First-principles data

## R-3m RbSmO2(0001)/F-43m InP(100) heterojunction
r2SCAN+rVV10 with HSE06 band edges results
remark: 4f levels left out
valence offset (film less substrate): 0.930 eV
conduction offset (film less substrate): 4.43 eV

## I41/a SrMoO4(001) on Pnma La2TiO5(001), fit 2
r2SCAN+rVV10 with HSE06 band edges results
valence offset (film less substrate): -0.924 eV
conduction offset (film less substrate): -0.836 eV

## P-3m1 MgCl2(0001)/R-3m RbSmO2(0001) heterojunction
r2SCAN+rVV10 with HSE06 band edges results
remark: 4f levels left out
valence offset (film less substrate): -6.33 eV
conduction offset (film less substrate): -4.21 eV

## P6_3/mmc Li3As(0001)/F-43m InP(111)B heterojunction
r2SCAN+rVV10 with HSE06 band edges results
valence offset (film less substrate): 0.839 eV
conduction offset (film less substrate): 0.539 eV

## P4/nmm LiOH(001)/I4/mmm Sr4P2O(001) heterojunction
r2SCAN+rVV10 with HSE06 band edges results
valence offset (film less substrate): -3.76 eV
conduction offset (film less substrate): 0.524 eV

## F-43m ZnS(100)/Fm-3m RbH(100) heterojunction
r2SCAN+rVV10 with HSE06 band edges results
valence offset (film less substrate): -0.674 eV
conduction offset (film less substrate): -1.17 eV

## C2/m Sb2AsS2(20-1) on I-4 Hg2GeSe4(001)
r2SCAN+rVV10 with HSE06 band edges results
valence offset (film less substrate): 0.683 eV
conduction offset (film less substrate): 0.169 eV

## Pm-3m K3OI(100)/Pnma BaCO3(101) heterojunction
r2SCAN+rVV10 with HSE06 band edges results
valence offset (film less substrate): 2.32 eV
conduction offset (film less substrate): -1.59 eV

## Fm-3m RbI(110)/Ima2 Ca2Al2O5(010) heterojunction
r2SCAN+rVV10 with HSE06 band edges results
valence offset (film less substrate): -0.139 eV
conduction offset (film less substrate): -0.822 eV

## I4/mmm CaO2(001)/Fm-3m SrS(100) heterojunction
r2SCAN+rVV10 with HSE06 band edges results
valence offset (film less substrate): -1.51 eV

## Fm-3m PrN(100)/Fd-3m Si(100) heterojunction, coincidence cell 3
r2SCAN+rVV10 with HSE06 band edges results
remark: 4f levels left out
valence offset (film less substrate): -0.573 eV
conduction offset (film less substrate): -1.27 eV

## Pna2_1 MgGeN2(100)/Pmn2_1 Cu2CdGeS4(110) heterojunction
r2SCAN+rVV10 with HSE06 band edges results
valence offset (film less substrate): -0.292 eV
conduction offset (film less substrate): 2.18 eV

## P6_3mc GaN(11-20)/Fd-3m MgAl2O4(111) heterojunction
r2SCAN+rVV10 with HSE06 band edges results
valence offset (film less substrate): 0.856 eV
conduction offset (film less substrate): -3.21 eV

## Fm-3m Ba2MgWO6(110)/I-42d AgAlSe2(110) heterojunction
r2SCAN+rVV10 with HSE06 band edges results
valence offset (film less substrate): -1.95 eV
conduction offset (film less substrate): 0.0289 eV

## F-43m ZnSe(110)/Amm2 BaTiO3(010) heterojunction, coincidence cell 3
r2SCAN+rVV10 with HSE06 band edges results
valence offset (film less substrate): 1.90 eV
conduction offset (film less substrate): 0.727 eV

## Fm-3m NaI(100)/P-3m1 SrMg2N2(0001) heterojunction
r2SCAN+rVV10 with HSE06 band edges results
valence offset (film less substrate): -1.93 eV
conduction offset (film less substrate): -0.404 eV